Simulation summary

At the r2SCAN level, Ba4AgO (space group Cmcm) (remark: metallic, and in good metals electrons carry most of the heat) shows a bulk over shear modulus of 1.94, a longitudinal sound speed of 2.19 km/s, a transverse sound speed of 1.21 km/s, a mean sound speed of 1.35 km/s, a Debye temperature of 113 K and a minimum lattice thermal conductivity of 0.20 W/(m K).

At the r2SCAN level, orthorhombic Mg₂ZnSnF₈ (space group #65) shows a bulk over shear modulus of 3.19, a longitudinal sound speed of 5.61 km/s, a transverse sound speed of 2.64 km/s, a mean sound speed of 2.97 km/s, a Debye temperature of 377 K and a minimum lattice thermal conductivity of 1.1 W/(m K).

According to r2SCAN+rVV10, Nd4S3Br6 (space group C2/c) has a bulk over shear modulus of 2.84, a longitudinal sound speed of 3.78 km/s, a transverse sound speed of 1.85 km/s, a mean sound speed of 2.08 km/s, a Debye temperature of 205 K and a minimum lattice thermal conductivity of 0.46 W/(m K).

According to r2SCAN, Sr2MgAg (space group P4/mmm) (remark: metallic, and in good metals electrons carry most of the heat) has a bulk over shear modulus of 2.11, a longitudinal sound speed of 3.25 km/s, a transverse sound speed of 1.75 km/s, a mean sound speed of 1.96 km/s, a Debye temperature of 181 K and a minimum lattice thermal conductivity of 0.36 W/(m K).

At the r2SCAN level, tetragonal Zr₅Zn₄Ga (space group #123) (remark: metallic, and in good metals electrons carry most of the heat) shows a bulk over shear modulus of 3.43, a longitudinal sound speed of 4.73 km/s, a transverse sound speed of 2.17 km/s, a mean sound speed of 2.44 km/s, a Debye temperature of 275 K and a minimum lattice thermal conductivity of 0.72 W/(m K).

According to r2SCAN, cubic Ta₆PtSn (space group #200) (remark: metallic, and in good metals electrons carry most of the heat) has a bulk over shear modulus of 2.61, a longitudinal sound speed of 4.44 km/s, a transverse sound speed of 2.24 km/s, a mean sound speed of 2.51 km/s, a Debye temperature of 286 K and a minimum lattice thermal conductivity of 0.73 W/(m K).

According to r2SCAN, tetragonal Y₂Pt₉Ge (space group #123) (remark: metallic, and in good metals electrons carry most of the heat) has a bulk over shear modulus of 3.22, a longitudinal sound speed of 4.08 km/s, a transverse sound speed of 1.91 km/s, a mean sound speed of 2.15 km/s, a Debye temperature of 252 K and a minimum lattice thermal conductivity of 0.68 W/(m K).

According to r2SCAN, tetragonal SrPd₂Zn₂ (space group #139) (remark: metallic, and in good metals electrons carry most of the heat) has a bulk over shear modulus of 2.66, a longitudinal sound speed of 4.05 km/s, a transverse sound speed of 2.03 km/s, a mean sound speed of 2.28 km/s, a Debye temperature of 251 K and a minimum lattice thermal conductivity of 0.62 W/(m K).